DFT results

Ca2PtPd in Fm-3m by r2SCAN+SOC → computed band gap 0.00 eV